Simulation summary

When the carbon–yttrium complex (C_O–Y_Zr) in m-ZrO2 (charge +2, spin 1/2, on the O site with 3 Zr at a mean 2.09 Å, about C1 symmetry, nucleus: Zr with 7 O at 2.10 to 2.23 Å, 2.93 Å from the atom with the most spin) is calculated with DD-PBE0 on HSE06 geometries, the e²qQ/h (⁹¹Zr) is 21.5 MHz and the spin density integrated over the atom's Voronoi cell is 0.011 electrons.

When the aluminum–nitrogen complex (Al_Hf–N_O) in HfZrO4 in Pc, monoclinic (polar orthorhombic phase, Hf and Zr in alternate (001) planes, charge -1, spin 1/2, on the O site with 2 Hf and 1 Zr at a mean 2.11 Å, about C1 symmetry, nucleus: Zr with 6 O at 2.01 to 2.34 Å and 1 N at 2.25 Å, 2.25 Å from the atom with the most spin) is calculated with PBEsol on HSE06 geometries (remark: this charge is never the stable one), the e²qQ/h (⁹¹Zr) is 25.4 MHz and the spin density integrated over the atom's Voronoi cell is -0.002 electrons.